First-principles data

Formula & Symmetry & Theory & Result & experiment \\
\hline
tetragonal LaCeCu$_2$O$_2$Te$_2$ & P4mm, no. 99 & DFT (r2SCAN) & total magnetic moment per atom 0.00 Bohr magnetons per atom & - \\
monoclinic Fe$_5$Ni$_7$ & C2/m, no. 12 & DFT (r2SCAN) & volume scaling exponent of the magnetic moment 0.62; incompressibility K 192 GPa & - \\
tetragonal Hf$_2$Co$_2$Ir & P4/mbm, no. 127 & DFT (r2SCAN) & absolute value of the spin moment μ$_S$ at the Co site (SOC included) 0.92 μ_B & - \\
monoclinic BaHg$_2$ZnF$_8$ & P2/m, no. 10 & DFT (r2SCAN) & electron effective mass m* 0.51 m0 & - \\
orthorhombic BaLa$_5$Ag$_6$ & Cmmm, no. 65 & DFT (r2SCAN) & average partial charge on barium by Bader partitioning 1.08 e; average partial charge on lanthanum by Bader partitioning 1.33 e; average partial charge on silver by Bader partitioning -1.29 e & - \\
monoclinic Ba$_2$Sb$_3$ & P2$_1$/c, no. 14 & hybrid DFT (HSE06) & theoretical E$_{gap}$ 0.70 eV & - \\
HgAlTeBr & P3m1 & r2SCAN + spin-orbit coupling & spin-orbit-induced spin splitting in the valence band 19 meV; conduction band spin-splitting energy 60 meV; k-linear conduction-band spin-splitting coefficient 0.50 eV Å & - \\
orthorhombic Fr$_2$U$_2$S$_5$ & Cmce, no. 64 & r2SCAN+rVV10 & heat of formation -1.72 eV/atom & - \\
orthorhombic CeTbAgS$_4$ & Imma, no. 74 & r2SCAN+rVV10 & c-axis hole effective mass 1.4 m0; m$_h$* (∥ b) 1.8 m0; effective hole mass parallel to a 2.2 m0 & - \\
monoclinic Co$_3$PdSe$_8$ & C2/m, no. 12 & r2SCAN+rVV10 & average Bader volume per Co atom 10.3 Å^3; average Bader volume per Pd atom 15.4 Å^3; average Bader volume per Se atom 21.6 Å^3 & - \\
C12H17NS & P21 & r2SCAN+rVV10 & electron effective mass m* 8.80 m0 & - \\
triclinic C$_{14}$H$_{10}$Br$_3$N$_5$O$_4$ & P-1, no. 2 & r2SCAN+rVV10 & heat of formation -0.24 eV/atom & - \\
tetragonal FeRuO$_4$ & I4$_1$md, no. 109 & r2SCAN+U & theoretical dE_g^dir/d ln V 1.02 eV; volume scaling exponent of the magnetic moment 0.55; incompressibility K 212 GPa & - \\
trigonal Rb$_3$Ag$_2$CdCl$_9$ & P-3m1, no. 164 & hybrid DFT (HSE06) & theoretical E$_{gap}$ 0.00 eV & - \\
hexagonal Rb$_6$OsP$_4$ & P6$_3$mc, no. 186 & r2SCAN+rVV10 & V/N 34.3 Å3/atom & - \\
TiO2 & I4/mmm & DFT (r2SCAN) & splitting of the top two valence bands 0.47 eV & - \\
trigonal RbCu$_3$Se$_2$ & P-3m1, no. 164 & r2SCAN + spin-orbit coupling & spin-orbit-induced spin splitting in the valence band 0.00 meV; valence-band spin-splitting strength α$_v$ 0.00 eV Å; conduction band spin-splitting energy 0.00 meV; k-linear conduction-band spin-splitting coefficient 0.00 eV Å & - \\
C3H10CdNO7P & Cc & r2SCAN+rVV10 & elastic tensor component C$_{46}$ 5.2 GPa & - \\
orthorhombic Ag$_2$NiCl$_6$ & Pnnm, no. 58 & r2SCAN+U & Ni–Cl nearest-neighbor distance 2.34 Å; Ag–Cl nearest-neighbor distance 2.44 Å & - \\
rhombohedral PbCd$_3$Cl$_8$ & R-3m, no. 166 & hybrid DFT (HSE06) & theoretical minimum direct energy gap 4.83 eV; theoretical E$_{gap}$ with SO coupling 4.00 eV; theoretical smallest direct gap including spin–orbit coupling (SOC) 4.70 eV & - \\
skutterudite cobalt triarsenide & Im-3, no. 204 & DFT (r2SCAN) & non-SOC r2SCAN band gap 0.18 eV & band gap 0.18 eV (skutterudite, polycrystal, hot-pressed, resistivity) \\
tetragonal U$_2$Co$_2$Al & P4/mbm, no. 127 & DFT (r2SCAN) & U–Co nearest-neighbor distance 2.59 Å; Co–Al nearest-neighbor distance 2.66 Å & - \\
monoclinic AgAl$_2$O$_2$(PO$_4$) & C2/c, no. 15 & DFT (r2SCAN) & ρ 4.02 g/cc & - \\
rhombohedral Sc$_6$O$_2$N & R-3, no. 148 & DFT (r2SCAN) & elastic tensor component C$_{15}$ 1.4 GPa & - \\